Σ13 (431)[-111] symmetric tilt grain boundary in diamond-cubic Ge | r2SCAN meta-GGA | shortest Ge-Ge distance: 2.39 angstrom